{"formula": "alpha-diarsenic triselenide", "case": "I-on-Se substitution (I_Se), 4e Wyckoff site, 2 As neighbours, mean distance 2.43 Å", "xc": "HSE06", "shortest I–As bond length, q = +1 [Å]": 2.64, "off-centre displacement of the I atom at charge +1 [Å]": 0.19, "shortest I–As bond length, q = 0 [Å]": 2.65, "off-centre displacement of the I atom at charge 0 [Å]": 0.39, "shortest I–As bond length, q = -1 [Å]": 2.63, "off-centre displacement of the I atom at charge -1 [Å]": 0.46}